Simulation summary

* rearranged amorphous Si$_{3}$N$_{4}$ with F and NH, one impact of a neutral 50 eV Ar atom, incident at 55° from the normal, on a line that passes 0.90 Å from H 0.7 Å above the top and 0.89 Å from N at the top, slab at 0 K, depths below the host's highest atom, negative above it: r2SCAN molecular dynamics (remark: one trajectory, not a mean; a learned potential made the glass) kinetic energy of the target slab 22.6 fs into the simulation 6.52 eV, kinetic energy of the target slab 28.7 fs into the simulation 16.34 eV, kinetic energy of the target slab 63.4 fs into the simulation 15.11 eV, kinetic energy of the target slab 100.7 fs into the simulation 12.76 eV, kinetic energy of the target slab 131.2 fs into the simulation 10.44 eV, kinetic energy of the target slab 173.2 fs into the simulation 9.86 eV
* amorphous In-Zn oxide (In:Zn = 1:5), Zn atom (bonded to 4 O; 2.72 Å from the defect) at an O vacancy holding one H (charge +1; as H on metal; the missing O was bonded to 1 In and 3 Zn; nearest metals Zn at 2.0 Å, Zn at 2.2 Å, In at 2.6 Å, Zn at 2.7 Å and Zn at 3.2 Å): DFT (r2SCAN) (remark: not checked against measurements; a learned potential made the glass; without the cell's charged background, about 0.2 eV higher per unit of positive charge; with the core hole its sign may differ) initial-state Zn 1s binding energy relative to the average for zinc in the defect-free film 0.58 eV, initial-state Zn 1s core-level binding energy shift relative to the same atom in the defect-free structure 0.44 eV
* HfZrO4 (space group Pc), Al on Zr's site next to Sc on Hf's site, polar orthorhombic phase, Hf and Zr in alternate (001) planes, charge -1, spin 1/2, about C1 symmetry, nucleus: Al with 6 O at 1.92 to 2.00 Å, part of the defect, 1.94 Å from the atom with the most spin: PBEsol on HSE06 geometries (remark: this charge is never the stable one; the isotropic part lacks core polarization) isotropic ²⁷Al HFCC -23.7 MHz, ²⁷Al dipolar hyperfine coupling b (A$_{∥}$ = a$_{iso}$ + 2b) 0.78 MHz
* bare Au(111) surface, reaction W(CO)6 → W(CO)5* + CO* (dissociative adsorption), lateral cell area of 1.16 nm²: r2SCAN+rVV10 zero-point vibrational energy (ZPVE) correction to the barrier height, measured from the adsorbed state -0.03 eV, zero-point vibrational energy (ZPVE) correction to the TS energy, relative to the separated reactants -0.02 eV, zero-point energy correction to the adsorption energy before reaction 0.01 eV, zero-point vibrational energy (ZPVE) correction to the reaction energy of the product relative to the separated reactants -0.03 eV
* an antiparallel bilayer of CdCl2 in AbC AcB stacking, sites lettered from the bottom, anions in capitals: HSE06 on r2SCAN+rVV10 geometries (remark: not checked against measurements) average electrostatic potential at the top-layer atoms relative to the bottom-layer atoms -13.4 mV
* 2-atom Nb cluster adsorbed on Si(111) whose top Si atoms each carry one CH$_{3}$, lowest-energy geometry found, no chemical reaction with the support: r2SCAN+rVV10 (remark: this method missed its lab check; an atom lies within the surface; includes the cost of raising sunken adatoms to the surface; rests on an intact structure that is metastable against reacting with the surface) cluster binding energy per atom vs. separated adatoms on the surface (positive = bound) -0.71 eV, binding energy of one atom to the rest of the adsorbed cluster, relative to an isolated adatom (positive if bound) -1.42 eV
* amorphous InGaZnO4 (cooled at 270 K/ps), Zn atom (bonded to 4 O; to 5 O without the defect; 1.73 Å from the defect) at an O vacancy with one H 4.0 Å away (charge -1; as H on metal; the missing O was bonded to 2 In and 1 Ga; the metals nearest to the vacant site are Zn at 1.7 Å, In at 2.0 Å, In at 2.5 Å, Zn at 3.0 Å and Ga at 3.5 Å): HSE06 on r2SCAN geometries (remark: such values missed their lab check; a learned potential made the glass; it may ionize in a larger cell; metals trap two of the electrons, and in HSE06 such forms are almost never as stable as charge +1) ⁶⁷Zn quadrupolar coupling constant C_Q -21.5 MHz
* (Si2Ga)≡N• dangling bond near the Si$_{3}$N$_{4}$/polar Al$_{0.25}$Ga$_{0.75}$N interfaces, 1.5 Å into the amorphous Si3N4 from interface 1, the metal face, (0001), of Al0.25Ga0.75N against Si3N4, total charge 0, reaction: N-H → bare N + H on a nearby anion: RPBE (remark: one path at one site in one model; not checked against measurements) energy barrier from the initial state to the transition state 0.30 eV, E$_{a}$,rev 0.18 eV, energy of reaction (final minus initial state) 0.12 eV
* Rh(acac)(cod) adsorbed on Rh(111) precovered with 23.5 B per nm², 1.57 nm² cell, acac: acetylacetonate, cod: 1,5-cyclooctadiene: optB88-vdW//rev-vdW-DF2 (remark: the same calculation in rev-vdW-DF2 missed its lab check on clean surfaces; the surface itself rearranges; an adsorbed state may be short-lived; the layer has a lower arrangement that the search missed; the search may have missed a lower arrangement of the layer) chemisorption or physisorption energy (negative if bound) -2.74 eV
* Al3Ir (space group P63/mmc), free-standing 0.82 nm diameter [0001] nanowire, 27 atoms per repeat, as Al20Ir7, 300 K, current along the wire: RPBE on rescaled r2SCAN geometries (remark: not checked against measurements; partly reconstructed from the ideal cut) ballistic electrical conductance for a chemical potential shift of -0.2 eV 1.48 G₀, ballistic electrical conductance for a chemical potential shift of -0.1 eV 2.51 G₀, ballistic electrical conductance for a chemical potential shift of +0.1 eV 2.68 G₀, ballistic electrical conductance for a chemical potential shift of +0.2 eV 2.88 G₀
* a single Pb adatom on Mo(110): RPBE (remark: the same calculation in r2SCAN+rVV10 missed its lab check on barriers) E$_{a}$ for hopping along the fast-diffusion direction 0.255 eV
* Cl diffusion along the Rh(111)/N-terminated WC-type TaN(0001) coincidence interface, 16:13 coincidence cell, rotation angle 13.9°, TaN strained by 1.5% and 1.5%: DFT (r2SCAN) (remark: this method missed its lab check; an idealized interface) activation energy for diffusion along [$\bar{1}$01] (including any defect formation energy) 2.00 eV, activation energy for diffusion along [1$\bar{2}$1] (including any defect formation energy) 2.00 eV, activation energy in the easiest direction minus the bulk value -0.73 eV, minimum Q$_{gb}$ plus segregation energy, relative to lattice diffusion -2.46 eV
* In-Ga-Zn oxide (amorphous, 5:1:6 metal atomic ratio), In atom (bonded to 6 O; 3.68 Å from the defect) at an O vacancy holding one H (charge +1; as H on metal; the missing O was bonded to 1 In and 2 Zn; nearest metals Zn at 1.9 Å, Zn at 2.0 Å, In at 2.3 Å, Zn at 2.8 Å and Zn at 3.1 Å): HSE06 on r2SCAN geometries (remark: such values missed their lab check, which had only other elements; a learned potential made the glass; includes a lasting rearrangement of the glass) nuclear quadrupole interaction constant C_Q(¹¹⁵In) -87 MHz
* diamond-cubic germanium (space group Fd$\bar{3}$m), In$_\text{Ge}$-C$_\text{Ge}$ pair, at the measured lattice, charge -1, C3v symmetry, local vibrational mode: the highest of 2, 2-fold degenerate: DFT (r2SCAN) change in harmonic wavenumber when the defect's carbon-12 atom is replaced by carbon-13 -20.0 cm^-1
* reaction Ir(MeCp)(chd)* + H* → Ir(chd)* + MeCpH* on Ir(100), MeCpH: 1-methylcyclopentadiene, chd: 1,3-cyclohexadiene: rev-vdW-DF2 (remark: this method missed its lab check; an adsorbate's ring lies on the surface, and has nearly left its metal; the saddle is only one stage's, and another may be higher; the barrier may be far too high, as the path may not begin at the reactant's lowest pose; DFT didn't follow the whole path) transition-state energy relative to the separately adsorbed reactants 1.10 eV
* clean Si$_{0.5}$Ge$_{0.5}$(100)-p(2×2) with buckled dimers, surface Si atom (bonded to Si and 2 Ge, and to N of the adsorbate; 0.5 Å below the adsorbate-free surface's top heavy atom) beside reacted Sn(NMe2)4 (split into C6H18N3Sn (on Ge and Si) and C2H6N (on Si)), areal coverage of 0.82 per square nanometer: r2SCAN ΔSCF on r2SCAN+rVV10 geometries (remark: its lab check passed, but had no case like this; one random arrangement of the alloy; other products may be lower) Si 2p3/2 BE (vs. E$_{vac}$ of the adsorbate-free surface, one-point calibration to experiment) 104.68 eV, E$_{B}$(Si 2p3/2) − E$_{B}$(substrate Si 2p3/2) 0.47 eV, initial-state component of the Si 2p3/2 binding energy shift with respect to the substrate line 0.32 eV, final-state (screening) contribution to the Si 2p3/2 binding energy shift from the substrate line 0.15 eV
* Si(CH$_{2}$CH$_{2}$CF$_{3}$)(CH$_{3}$)$_{2}$-OSiH$_{3}$ cluster (model of a silylated oxide or low-k film) undergoing Si-O bond scission by water with H$_{3}$PO$_{4}$ assistance in aqueous solution, adduct-free direct pathway, 1 M etchant, 3 added explicit waters: PBE0-D3(BJ)/SMD//B3LYP-D4 (remark: this method missed its lab check) ΔG of the reactant complex vs. separated reactants (25 °C) 21.2 kJ/mol, ΔG(separated reactants → TS, 25 °C) for concerted Si–O bond formation and cleavage with 2 H transfers 105.8 kJ/mol, ΔG$_{PC}$ relative to isolated reactants (T = 25 °C) 29.4 kJ/mol
* HfO$_{2}$ in the polar orthorhombic Pca2_1 structure with Ca replacing 3.12% of the cations and O vacancies on 1.56% (compensating) and 3.12% (uncompensated) of the O sites, mechanically free, single SQS configuration Hf$_{31}$CaO$_{61}$, uniform polarization flip, spacer layers turn polar and polar layers turn into spacers: r2SCAN+rVV10 volume per cation at the transition state 33.13 Å^3, calculated energy band gap (at the transition state) 1.6 eV
* bare GaAs(110) following fluorine adsorption, 11.8 × 10¹⁴ cm⁻² F added, A = 1.35 nm² per surface cell: rev-vdW-DF2//r2SCAN+rVV10 (remark: a rebuilt layer, which a real surface needn't reach; r2SCAN+rVV10 missed its lab check on level shifts) shift of the vacuum level from the unmodified surface, relative to the potential deep in the slab 1.72 eV
* beta-gallium oxide (space group C2/m), Zr$_\text{Ga}$-Li$_\text{Ga}$ pair, charge -1, on the Ga site with 6 O at 1.94 to 2.07 Å, atom: O with 1 Ga at 1.81 Å, 1 Zr at 1.94 Å and 1 Li at 2.14 Å, 1.9 Å from the defect: DFT (r2SCAN) net Bader charge on O in the ground state -1.28 e, defect-induced change in the Bader charge on oxygen 0.02 e
* 4H-silicon carbide, F$_\text{i}$-As$_\text{Si}$ pair, 4H polytype, charge 0, on the Si site with 4 C at 1.88 to 1.89 Å, atom: C with 3 Si at 1.85 to 1.96 Å, 1 As at 1.95 Å and 1 F at 2.26 Å, 2.0 Å from the defect: PBEsol ΔSCF on r2SCAN geometries (remark: such values missed their lab check) C 1s core-level shift relative to the same site in the perfect crystal 0.50 eV, C 1s core-level shift with respect to the site-averaged pristine bulk value 0.47 eV
* tantalum disilicide (space group P6$_{2}$22), V dissolved, chemical-potential range limited by precipitation of the pure elements or by vacancies forming spontaneously, without other compounds as competing phases: DFT (r2SCAN) (remark: this method missed its lab check; this route is in doubt) Q (V_Ta mechanism, equilibrium, Ta-rich, from the most stable site) 9.04 eV, equilibrium activation energy Q for diffusion via Ta vacancies in the Si-rich limit, measured from its lowest-energy site 7.66 eV
* Si out-diffusion at the Pt(111) surface, silicon at 2.1 atoms/nm², resurfacing from the most favorable site at most 2.15 Å deep to the most favorable surface site: RPBE on rescaled rev-vdW-DF2 geometries (remark: not checked against measurements; metastable, as a structure with a displaced host atom lies lower; a lower route may have been missed; a lower minimum on the inner side makes the barrier from there higher; the saddle leads to a state with a displaced host atom) overall electronic energy barrier (w/o ZPVE) 0.57 eV
* heterobilayer of ZrSSe over ZrSe$_{2}$, stacked AbC AcB, with atomic planes S, Zr, Se from the bottom up in the upper layer, sites labeled bottom to top, uppercase for anions and lowercase for cations, strained to the same lattice parameter: rev-vdW-DF2 (remark: not checked against measurements) calculated energy band gap 0.3 eV
* hydroxylated ($\bar{1}$11) surface of monoclinic HfO$_{2}$ with 2.3 terminal and 2.3 bridging OH groups per nm², N atom (in C2CoNO3; bonded to O and Co) of the adsorbed product of the step Co(CO)3(NO) → Co(CO)2(NO)* + CO, areal coverage of 0.76 per square nanometer: r2SCAN on r2SCAN+rVV10 geometries (remark: the product may have lower forms) N Bader charge (ground state) 0.07 e
* zirconium silicate (space group I4$_{1}$/amd), Y$_\text{Zr}$, charge 0, spin 1/2, about C1 symmetry, nucleus: O with 1 Si at 1.66 Å and 2 Zr at 2.13 to 2.83 Å, with the most spin: r2SCAN on HSE06 geometries (remark: the defect's images may have set the spin's place; in a test radical the isotropic part was over 25% off the all-electron value) ¹⁷O A$_{iso}$ -74.8 MHz, electron–nuclear dipolar coupling constant T for ¹⁷O (A∥ = A$_{iso}$ + 2T) -77.7 MHz
* gas-phase ion-pair formation e⁻ + YCl2(OtBu) → YCl(OtBu)⁺ + Cl⁻ + e⁻: CCSD(T)//ωB97X-D3(BJ) (remark: not checked against measurements) thermodynamic threshold energy at 0 K 7.68 eV
* a-SiO$_{2}$ with 4.1 OH/nm², etch step (*O)2SiF2 + HF(g) + NH3(g) → (*O)SiF3 + *OH + NH3(g) (HF breaking the Si-O back bond, with NH3 as the proton's relay; once the site has reacted with 1 HF), Si site with initial d(Si–F) = 1.57, 1.57 Å and d(Si–O) = 1.61, 1.61 Å, 1.45 nm² supercell: r2SCAN+rVV10 (remark: not checked against measurements; a proton is already shared or passed in the adsorbed state; one patch of a glass that a learned potential made; one site of one small amorphous model; the surface is metastable, as it has a lower form) combined adsorption energy of the two reactant molecules before reaction (negative = exothermic) -1.68 eV
* an extra O atom in amorphous Ni55W45, in one cell, at the most stable site, with nearby atoms W 2.07, W 2.07, Ni 2.09, W 2.09, W 2.23 Å away, without zero-point energy: PBEsol on rescaled r2SCAN geometries (remark: not checked against measurements; the glass itself settled at a site, which makes this unsure; a most stable site has a host atom moved to another place, and a lower one may have been missed; a learned potential made the glass) dissolution energy per atom from gaseous triplet O$_{2}$ at the most stable site -2.22 eV
* V_O near the HfO$_{2}$/GaAs(001) interface (Ga-terminated GaAs), 0.4 Å into the amorphous HfO2 from interface 2, the lower cation-terminated (001) face of GaAs against HfO2, at a site bonded to 2 Ga + 1 Hf: hybrid DFT (HSE06) (remark: one site in one model; a lower structure may be missing; this method missed its lab check) effective correlation energy U_eff at charge state +1 -0.60 eV
* interstitial hydrogen near the interface between amorphous HfO$_{2}$ and monolayer MoS$_{2}$, 0.4 Å from interface 2 on the monolayer MoS$_{2}$ side, q = +1: bonded to 1 O, q = -1: bonded to 1 S: HSE06+D3(BJ) (remark: one site in one model; a metastable level; this method missed its lab check) trap energy above the valence band of 1L MoS$_{2}$, 0/-1 transition 1.73 eV, trap depth ε(0/-1) below the monolayer MoS$_{2}$ CBM 0.39 eV, E(0/-1) − E$_{V}$, with E$_{V}$ of amorphous HfO$_{2}$ 2.64 eV, conduction band minimum of amorphous HfO$_{2}$ minus the (0/-1) charge transition level 2.91 eV
* rutile TiO2 (space group P42/mnm), Ir on Ti's site, net spin 3 μB at charge +2 and 2 μB at charge +1: DD-r2SCAN + one-dimensional multiphonon theory with HSE06 coupling (remark: depends on the cell's size; from an extrapolated curve; other routes probably dominate; such values missed their lab check badly, and real capture can be far faster) electron capture cross section by direct multiphonon emission at 300 K for the defect in charge state +2 1.8e-21 cm²